{"formula": "C20H20MnN2O8", "sg": "P-1", "xc": "r²SCAN+rVV10", "hole mass (at 4° from [011]) [m_e]": 16}
{"formula": "Ag2F6NaRh", "sg": "R-3", "xc": "DFT (r2SCAN)", "hole mass (in the ab plane) [m_e]": 8.6, "hole mass (along c) [m_e]": 21}